We ran r2SCAN on Ca on the La site in Sn3La4 (I-43d) (12.5% Ca) and found that its electronic DOS in a window of about ±0.4 eV centered on the Fermi energy is 0.637 states/eV per atom.

We ran r²SCAN+D4 on the (11-20) surface of BeCd3S2Te2 (R3m) (10.5 Å film) and found that its ionization energy is 5.64 eV.

When a neutral missing Nb atom in Nb2Ta4C3 (P31m) (27-atom cell, from the pure elements) is calculated with HSE06 (remark: doubtful: it includes the strain energy of another functional's geometry), the E_f is 5.63 eV.

We ran r²SCAN+D4 on the (100) surface of Al2CaTe4 (P4/nbm) (12.0 Å film) and found that its calculated E_gap is 2.09 eV.

When Nb3MoIr6Co6 (Imm2) is calculated with PET-OMat-S (machine-learned potential), the S-wave velocity of the polycrystalline material is 3.055 km/s and the Debye temperature from elastic constants is 423.0 K.

We ran LDA on the (100) surface of VGa3 (I4/mmm) (7.4 Å film) and found that its vacuum work function is 4.57 eV.

We ran HSE12s on Sn on the P site (next to 1 La, 2 Sc and 3 Y) in ScY2LaP4 (P2/m) (1 in 16) and found that its electronic DOS in a window of about ±0.4 eV centered on the Fermi energy is 0.183 states/eV per atom.

We ran PBEsol on the (001) surface of Y6CoCu5 (Immm) (21.6 Å film) and found that its electronic DOS in a window of about ±0.2 eV centered on the Fermi energy is 0.798 states/eV per atom.